compound & symmetry & case & functional & remark & formation enthalpy [eV] \\
\hline
ScBiSb$_{2}$Te$_{6}$ & - & neutral Te vacancy (VTe) (site 4 of 6) in a sheet, 20-atom cell, from the pure elements & PBEsol & - & 1.93 \\
Na$_{2}$PdC$_{2}$ & P$\bar{3}$m1 & neutral Na self-interstitial (Na$_{\mathrm{i}}$), 30-atom cell, from the pure elements & r2SCAN & doubtful & 0.00 \\
AlSb & F-43m & neutral O interstitial, 54-atom cell, Sb-rich & PBE+D3(BJ) & - & -1.66 \\
1T-HfS2 & P-3m1 & neutral S interstitial, 27-atom cell, S-rich & optB88-vdW & doubtful: it includes the strain energy of another functional's geometry & 1.72 \\
Au2Ag & Immm & neutral Au vacancy, 27-atom cell, Ag-rich & PBE & doubtful: it includes the strain energy of another functional's geometry & 0.59 \\
InGa$_{3}$N$_{4}$ & P6$_{3}$mc & neutral In vacancy (VIn), 32-atom cell, from the pure elements & LDA & doubtful: it includes the strain energy of another functional's geometry & 6.40 \\
MnNiP & P$\bar{6}$2m & neutral Mn vacancy (VMn), 27-atom cell, from the pure elements & PBE & - & 0.55 \\
InGa$_{2}$Al$_{3}$N$_{6}$ & P3m1 & neutral In-on-Ga antisite defect (InGa) (site 2 of 2), 36-atom cell, from the pure elements & SevenNet-l3i5 (machine-learned potential) & - & 1.55 \\
TaWSi$_{4}$ & C2/m & neutral Ta vacancy (VTa), 36-atom cell, from the pure elements & PBE & - & 4.08 \\
cubic perovskite calcium titanate & - & neutral O vacancy (VO), 40-atom cell, from the pure elements & PBE & doubtful: it includes the strain energy of another functional's geometry & 5.23 \\
GeSb2Te4 & R3m & neutral Ge vacancy, 28-atom cell, from the pure elements & PET-MAD-S 1.6 (machine-learned potential) & doubtful: it includes the strain energy of another functional's geometry & 0.78 \\
Sb$_{4}$Te$_{3}$Se$_{3}$ & P1 & neutral Sb vacancy (VSb) (site 3 of 4), 30-atom cell, from the pure elements & vdW-DF-C09 & doubtful: it includes the strain energy of another functional's geometry & 1.38 \\
MnO (manganese(II) oxide) & R$\bar{3}$m & neutral Mn vacancy (VMn), 28-atom cell, Mn-rich & AM05 & - & -0.50 \\
Ti2CN & R-3m & neutral C vacancy, 32-atom cell, from the pure elements & r2SCAN & doubtful: it includes the strain energy of another functional's geometry & 1.26 \\
LaAgSb2 & P4/nmm & neutral Sb vacancy (4-fold site), 32-atom cell, from the pure elements & vdW-DF2 & doubtful: it includes the strain energy of another functional's geometry & 0.83 \\
Sc$_{3}$AlN$_{4}$ & C2/m & neutral N vacancy (VN) (next to 1 Al and 5 Sc), 32-atom cell, from the pure elements & MACE-MPA-0 (machine-learned potential) & - & 3.39 \\
Ge$_{3}$Si$_{7}$ & P1 & neutral interstitial H (H$_{\mathrm{i}}$), 30-atom cell, Ge-rich & LAK & doubtful: it includes the strain energy of another functional's geometry & 1.76 \\
GeSi$_{2}$N$_{4}$ & Cc & neutral N vacancy (VN) (site 4 of 4), 28-atom cell, from the pure elements & SCAN & doubtful: it includes the strain energy of another functional's geometry & 5.64 \\
ZrPtSi & F-43m & neutral Li interstitial, 24-atom cell, from the pure elements & LDA & doubtful: it includes the strain energy of another functional's geometry & 0.40 \\
PtSe$_{2}$ (platinum diselenide) & - & neutral Pt vacancy (VPt) in a sheet, 36-atom cell, Pt-rich & PBE & - & 3.31 \\
Cd4SSeTe2 & R3m & neutral S-on-Se antisite, 32-atom cell, from the pure elements & PBEsol & - & -0.02 \\
TiNbAl$_{6}$ & Cmmm & neutral Al vacancy (VAl) (site 2 of 3), 48-atom cell, from the pure elements & PBE & - & 2.64 \\
Ge2SSe & Cm & neutral Ge interstitial, 36-atom cell, from the pure elements & MACE-MPA-0 (machine-learned potential) & - & 1.30 \\
ZrTi$_{4}$N$_{5}$ & C2/m & neutral Ti vacancy (VTi) (site 1 of 2), 30-atom cell, from the pure elements & r2SCAN+D3(BJ) & - & 3.06 \\